DFT results

compound  symmetry  system  theory  result
TaBeB(10-12) surface  P6_3/mmc, #194  slab: large  the study of adsorption in BEEF-vdW (on RPBE's structures)  BEEF-vdW error estimate for E_ads(O) 0.30 eV
CuAu-I-type MnPt(101) surface  -  -  the study of adsorption in BEEF-vdW (on RPBE's structures)  BEEF-vdW error estimate for E_ads(O) 0.22 eV; BEEF-vdW error estimate for E_ads(N) 0.29 eV; BEEF-vdW ensemble uncertainty in the adsorption energy difference between N and O 0.21 eV
CaAg2(011) surface  Imma, #74  -  the study of adsorption in BEEF-vdW (on RPBE's structures)  BEEF-vdW error estimate for E_ads(O) 0.39 eV; σ(E_ads) of OOH from the BEEF-vdW ensemble 0.40 eV; BEEF-vdW ensemble uncertainty in the adsorption energy difference between O and OOH 0.25 eV
Hf4PdAg(001) surface  P4/mmm, #123  -  the study of adsorption in BEEF-vdW (on RPBE's structures)  BEEF-vdW error estimate for E_ads(O) 0.36 eV; σ(E_ads) of OOH from the BEEF-vdW ensemble 0.31 eV; BEEF-vdW ensemble uncertainty in the adsorption energy difference between O and OOH 0.25 eV
Hf5ZnSb3(10-10) surface  P6_3/mcm, #193  -  the study of adsorption in BEEF-vdW (on RPBE's structures)  BEEF-vdW error estimate for E_ads(O) 0.33 eV
Fe4CoAl2  R-3m  (11-20) surface  the study of adsorption in BEEF-vdW (on RPBE's structures)  BEEF-vdW error estimate for E_ads(O) 0.37 eV
β1-PdZn(101) surface  -  -  the study of adsorption in BEEF-vdW (on RPBE's structures)  BEEF-vdW error estimate for E_ads(O) 0.22 eV; σ(E_ads) of OOH from the BEEF-vdW ensemble 0.29 eV; BEEF-vdW ensemble uncertainty in the adsorption energy difference between O and OOH 0.16 eV
Heusler YAg2In(110) surface  -  -  the study of adsorption in BEEF-vdW (on RPBE's structures)  BEEF-vdW error estimate for E_ads(O) 0.23 eV
TiAl3-type TaGa3(112) surface  -  -  the study of adsorption in BEEF-vdW (on RPBE's structures)  BEEF-vdW error estimate for E_ads(O) 0.23 eV
VMo(010) surface  Cmmm, #65  -  the study of adsorption in BEEF-vdW (on RPBE's structures)  BEEF-vdW error estimate for E_ads(O) 0.19 eV; BEEF-vdW error estimate for E_ads(N) 0.29 eV; BEEF-vdW ensemble uncertainty in the adsorption energy difference between N and O 0.31 eV
Zr5Si3N(11-22) surface  P6_3/mcm, #193  -  the study of adsorption in BEEF-vdW (on RPBE's structures)  BEEF-vdW error estimate for E_ads(O) 0.38 eV
Pt3Se4  R-3m  (0001) surface  the study of adsorption in BEEF-vdW (on RPBE's structures)  BEEF-vdW error estimate for E_ads(O) 0.07 eV; σ(E_ads) of OOH from the BEEF-vdW ensemble 0.27 eV; BEEF-vdW ensemble uncertainty in the adsorption energy difference between O and OOH 0.21 eV
Chevrel-phase Mo3Se4(10-11) surface  -  -  the study of adsorption in BEEF-vdW (on RPBE's structures)  BEEF-vdW error estimate for E_ads(O) 0.37 eV; σ(E_ads) of OOH from the BEEF-vdW ensemble 0.43 eV; BEEF-vdW ensemble uncertainty in the adsorption energy difference between O and OOH 0.20 eV
NdPt  Cmcm  (010) surface  the study of adsorption in BEEF-vdW (on RPBE's structures)  BEEF-vdW error estimate for E_ads(O) 0.35 eV
Co23B6  Fm-3m  (111) surface  the study of adsorption in BEEF-vdW (on RPBE's structures)  BEEF-vdW error estimate for E_ads(O) 0.20 eV
Sr2Cu3O5(010) surface  Cmmm, #65  slab: large  the study of adsorption in BEEF-vdW (on RPBE's structures)  BEEF-vdW error estimate for E_ads(O) 0.14 eV